First-principles data

When La substituting for Ba in Ba2CaIrO6 (Fm-3m) (1 in 6) is calculated with vdW-DF2 (remark: doubtful: it includes the strain energy of another functional's geometry), the substitution energy is -1.45 eV.
When a substitutional silicon impurity at the phosphorus site (site 2 of 4) in ordered Ga0.2Al0.8P0.8As0.2 (Cm) (1/12 substitution) is calculated with RPBE (remark: doubtful: it includes the strain energy of another functional's geometry), the substitution energy is 2.54 eV.